Formula; Space group; Functional; me* along b [m_0]; Electron effective mass along a direction 8° from [001] [m_0]
Rb2UBr2Cl4; C2/m; r2SCAN+U; 5.9; 37